PET-OMAD-S (machine-learned potential) run on tetragonal intermetallic Sr2CdGaBi4 (space group I-4m2) finished: lowest optical-branch frequency at the BZ center (negative for an imaginary mode) = 31.97 cm⁻¹
LDA run on Sn3Sb4 (space group P63/m) finished: G_VRH = 1.71 GPa, Hill-averaged Young's modulus = 4.97 GPa, elastic constant C11 = 20.71 GPa, elastic constant C12 = 19.20 GPa, elastic constant C13 = 15.04 GPa, elastic constant C33 = 32.92 GPa
MACE-MPA-0+D3(BJ) (machine-learned potential) run on BiSbTe3, freestanding sheet, +0.5% biaxial strain in its plane (remark: without LO-TO splitting) finished: top zone-centre optical mode = 181 cm⁻¹
PW91 run on trigonal In2AlP2As (space group P3m1), -1.5% biaxial strain in the (0001) plane finished: calculated Eg = 0.83 eV
RPBE run on cubic intermetallic YFe2 (space group Fd-3m), on the lattice of ZrFe2 finished: near-Fermi-level density of states (DOS, window half-width ≈ 0.2 eV) = 0.780 states/eV per atom, spin polarisation near the Fermi level = 1.39 %, maximum atom-resolved spin moment = 1.554 Bohr magnetons; vs measured: unstrained YFe2 (cubic, Fd-3m): ordered moment 1.77 μB (for Fe, from net magnetization and neutron Y moment)
PBEsol+D3(BJ) run on trigonal B3P2As (space group P3m1) finished: V/N = 12.0 Å³ per atom
Stillinger-Weber (force field) run on trigonal CdHg2Se3 (cadmium mercury selenide) (space group P3m1) finished: lowest optical-branch frequency at the BZ center (negative for an imaginary mode) = 40.69 cm⁻¹
PW91 run on cubic TiO2 (titanium oxide) (space group Fm-3m), on the lattice of ZrO2 finished: me* = 0.99 m_e; vs measured: unstrained TiO2 (anatase, I41/amd): electron mass 1 m_e (approximate)
PBE+D3(BJ) run on orthorhombic SrCaPI (space group Pmm2), at 1.5 GPa finished: calculated Eg = 0.81 eV
PBE run on rhombohedral CSiO4 (space group R-3m), at 8 GPa finished: length of lattice vector a = 4.797 angstrom, c-axis lattice parameter = 24.02 angstrom, calculated density = 2.166 g/cc, average distance from each atom to its closest neighbor = 1.445 angstrom
RPBE run on rhombohedral intermetallic CrRuPt2Cd2 (space group R3m) (remark: doubtful) finished: near-Fermi-level density of states (DOS, window half-width ≈ 0.2 eV) = 0.676 states/eV per atom, spin polarisation near the Fermi level = 26.25 %, maximum atom-resolved spin moment = 3.620 Bohr magnetons
r2SCAN run on zinc-blende MgTe finished: G_VRH = 13.62 GPa, Hill-averaged Young's modulus = 36.49 GPa, energy difference ΔE with respect to the wurtzite phase = 1.00 meV/atom
GFN1-xTB (tight binding) run on W3MoS2Se6 (space group Pm) finished: V/N = 18.5 Å³ per atom
HSE06 run on Sr2PbTiO6 (space group P4/mmm) finished: calculated Eg = 2.55 eV
PBEsol run on monoclinic ZrMoO4 (zirconium molybdenum oxide) (space group P2_1), +4.5% uniaxial strain along [001], other dimensions held finished: average distance from each atom to its closest neighbor = 2.062 angstrom, shortest center-to-vertex distance in the Mo coordination polyhedron = 1.996 angstrom, maximum distance from Mo to its first-shell neighbors = 2.206 angstrom
SevenNet-l3i5+D3(BJ) (machine-learned potential) run on monoclinic WMoS2Se2 (space group Pm) finished: lowest optical-branch frequency at the BZ center (negative for an imaginary mode) = 99.77 cm⁻¹
PBE run on monoclinic Nb6CP5 (space group P2/m) finished: near-Fermi-level density of states (DOS, window half-width ≈ 0.4 eV) = 0.581 states/eV per atom
WC run on HfMo2N3 (space group P63/mmc) finished: near-Fermi-level density of states (DOS, window half-width ≈ 0.4 eV) = 0.349 states/eV per atom
PBEsol run on cubic KLiMoCl6 (potassium lithium molybdenum chloride) (space group F-43m) finished: calculated density = 2.683 g/cc, average distance from each atom to its closest neighbor = 2.587 angstrom, length of lattice vector a = 9.576 angstrom, average Mo-site bond length (6 nearest neighbors) = 2.358 angstrom
LDA (VWN) run on hexagonal WCrAs2Cl2 (space group P-6m2) finished: near-Fermi-level density of states (DOS, window half-width ≈ 0.2 eV) = 0.794 states/eV per atom, maximum atom-resolved spin moment = 0.003 Bohr magnetons
PET-OMat-S (machine-learned potential) run on monoclinic In3GaAl2N6 (indium gallium aluminum nitride) (space group Cm), -2% uniaxial strain along [100] finished: ΔE vs. the undeformed cell = 3.465 meV/atom, uniaxial stress σ (positive in tension) = -4.080 GPa
PBEsol run on La2ScAlO6 (space group P4/mmm) finished: me* = 0.56 m_e
PBEsol run on tetragonal BaPd2Sb2 (barium palladium antimonide) (space group P4/mmm), -2% biaxial strain in the (001) plane finished: lowest optical-branch frequency at the BZ center (negative for an imaginary mode) = 54.60 cm⁻¹
PBE run on MnRuPtNi9 (space group P4mm) finished: magnetic moment = 0.79 Bohr magnetons per atom